Computed values

AlN, interstitial Zn (Znᵢ), N_defect = 1e20 cm^-3, charge state +2, free-carrier scattering omitted
functional: r²SCAN + T-matrix and Boltzmann transport
remark: this method missed its lab check on dopants that give free carriers; the defect's scattering is probably a little low
mean phonon-defect scattering rate from the force-constant change alone (2 THz): 0.32 ns⁻¹
mean phonon-defect scattering rate from the force-constant change alone (3 THz): 2.7 ns⁻¹
mean phonon-defect scattering rate from the force-constant change alone (4 THz): 22 ns⁻¹
mean phonon-defect scattering rate from the force-constant change alone (6 THz): 78 ns⁻¹
mean phonon-defect scattering rate from the force-constant change alone (8 THz): 140 ns⁻¹
mean phonon-defect scattering rate from the force-constant change alone (12 THz): 190 ns⁻¹

ZrSiO4 [I41/amd], N on O's site, in its lowest form at each charge
functional: r²SCAN
remark: not checked against measurements
relaxation volume (charge -1, Fermi level at the valence band top): 3.4 Å³
relaxation volume (charge -1, Fermi level at the conduction band bottom): -1.1 Å³
slope of the formation energy with tensile biaxial strain in the (001) plane (charge -1, Fermi level at the valence band top): -42 meV/%
slope of the formation energy with tensile strain under uniaxial stress along [100] (charge -1, Fermi level at the valence band top, minimum over orientations): -21 meV/%
slope of the formation energy with tensile strain under uniaxial stress along [100] (charge -1, Fermi level at the valence band top, maximum over orientations): -19 meV/%

a-GaZnO (Ga:Zn = 1:1), Zn atom (neighbours O at 1.87, 1.96, 2.01 and 2.07 Å; nearest metal Ga at 2.76 Å; 3.25 Å from the defect) at interstitial H (charge 0; as H on metal; nearest metals Zn at 1.8 Å, Zn at 1.9 Å, Zn at 3.0 Å, Ga at 3.2 Å and Zn at 3.3 Å)
functional: r²SCAN
remark: a learned potential made the glass; the structure isn't a minimum in HSE06; this form is never the stable one in HSE06
net s spin on the atom (in its PAW sphere): -0.001 electrons
net p spin on the atom (in its PAW sphere): -0.001 electrons
net d spin on the atom (in its PAW sphere): 0.006 electrons

bare W(110) slab, reaction Hf(OtBu)4 → C16H35HfO4* + H* (by C-H scission; Hf(OtBu)4 = tetrakis(tert-butoxo)hafnium) at a full inhibitor layer of bis(dimethylamino)dimethylsilane (bound by SiMe2(NMe2)2 → SiC4H12N* + C2H6N*; 1.3 per nm²), less one molecule per cell,, cell footprint 1.48 nm²
functional: r²SCAN+rVV10
remark: not checked against measurements; crowded by its periodic images
activation barrier (from the adsorbed state): 0.58 eV

β-Si3N4 [P63/m], O on N's site next to a vacancy of N, in its lowest form at each charge
functional: r²SCAN
remark: not checked against measurements
lowest principal value of the elastic dipole (positive if it expands the crystal) (charge 0): -11.5 eV
middle principal value of the elastic dipole (positive if it expands the crystal) (charge 0): -7.5 eV
highest principal value of the elastic dipole (positive if it expands the crystal) (charge 0): 16.3 eV

amorphous 3:1:2 indium-gallium-zinc oxide, O atom (neighbours Zn at 1.96 Å (which has 4 O), Zn at 1.97 Å (4 O), In at 2.21 Å (6 O), Zn at 2.27 Å (5 O); 2.59 Å from the defect) at interstitial H (charge -1; as H on metal; nearest metals Ga at 1.6 Å, Zn at 2.1 Å, In at 3.1 Å, Zn at 3.2 Å and In at 3.3 Å)
functional: LAK on r²SCAN geometries
remark: such values missed their lab check; a learned potential made the glass; usually not the lowest form at this charge; includes a lasting rearrangement of the glass
quadrupole coupling C_Q of ¹⁷O: -2.62 MHz
field-gradient asymmetry η: 0.83

isolated Sn⁰–Xe⁰ atom pair, lowest-energy electronic solution found, vs. two non-interacting atoms
functional: scalar-relativistic Hartree-Fock
remark: not checked against measurements
interaction energy (1.4 Å apart): 69.88 eV
interaction energy (1.5 Å apart): 49.89 eV
interaction energy (1.6 Å apart): 35.86 eV
interaction energy (1.8 Å apart): 18.65 eV
interaction energy (2 Å apart): 9.734 eV
interaction energy (2.2 Å apart): 5.104 eV

GaAs, C at the As position (C_{As}), N_defect = 1e20 cm^-3, charge state -1, free-carrier scattering omitted
functional: PBEsol (partly with r²SCAN force constants) + T-matrix and Boltzmann transport
remark: the same calculation in r2SCAN missed its lab check on dopants that give free carriers
lattice thermal conductivity at 300 K (with only the defect's mass change): 31.3 W/(m K)

amorphous In2O3, O atom (bonded to 4 In at 2.14 to 2.35 Å), defect-free, quenched sample 1
functional: r²SCAN with semicore states
remark: such values missed their lab check; a learned potential made the glass
quadrupole coupling C_Q of ¹⁷O: -2.16 MHz

Si(111) covered by 1 ML H (one per top Si atom), etch step (*Si)SiF3 → *SiF + SiF2(g) (SiF2 leaving), simulation cell with a 1.15 nm² cross-section parallel to the surface
functional: transition-state theory on rev-vdW-DF2//r²SCAN+rVV10
remark: r2SCAN+rVV10 missed its lab check on barriers; the products lie above the transition state
log10 of the rate constant of crossing the barrier in s⁻¹ (25 °C): -20.0
log10 of the rate constant of crossing the barrier in s⁻¹ (250 °C): -5.7
log10 of the rate constant of crossing the barrier in s⁻¹ (600 °C): 1.9

gas-phase reaction Zn(acac)2 → Zn(acac) + acac, acac: acetylacetonato
functional: ωB97M-V//PBE0-D3(BJ)
remark: not checked against measurements
bond dissociation enthalpy at 298 K: 414.9 kJ/mol
Gibbs energy of reaction at 298 K and 1 bar: 350 kJ/mol
Gibbs energy of reaction at 500 K and 1 bar: 304 kJ/mol
Gibbs energy of reaction at 700 K and 1 bar: 258 kJ/mol

4H-SiC, N-H pair (N_{C}–Hᵢ), 4H polytype, charge +1, spin 1/2, on the quasi-cubic site of C, about Cs symmetry, nucleus: H with 3 Si at 1.92 to 2.00 Å and 3 C at 2.06 to 2.12 Å, part of the defect and with the most spin
functional: PBEsol on HSE06 geometries
remark: this charge is never the stable one
isotropic ¹H hyperfine coupling a: 826 MHz
axial ¹H hyperfine coupling b (A∥ = a + 2b): 2.10 MHz
net spin on the atom (in its Voronoi cell): 0.395 electrons